Calculated properties

monolayer WSSe (S side down)/W(110) by r2SCAN+rVV10 => unrelaxed work of separation 1.61 J/m², spacing 2.39 Å, work function of the contact 5.02 eV, change of vacuum level on adding the sheet -1.08 eV
monolayer SnO/Pd(100) by r2SCAN+rVV10 (remark: the sheet didn't stay whole) => unrelaxed work of separation 2.57 J/m², spacing 2.08 Å, work function of the contact 5.14 eV, change of vacuum level on adding the sheet -0.857 eV